- CsRbAuI [F-43m]: OFR2 E_f -0.98 eV/atom
- MgPSe [Pmn2_1]: revTPSS (remark: doubtful: it includes the strain energy of another functional's geometry) E_f -0.51 eV/atom
- La2YO3 [P-3m1]: GAM E_f -2.42 eV/atom
- Sn3PtS6Se2 [P3m1]: r²SCAN+rVV10 E_f -0.54 eV/atom